Experiment gives YFeO3 (Pnma) a band gap of 2.6 eV (n-type electrode). With vdW-DF3-opt2, we obtain for orthorhombic YFeO3 (Pnma) a calculated E$_{g}$ of 0.45 eV.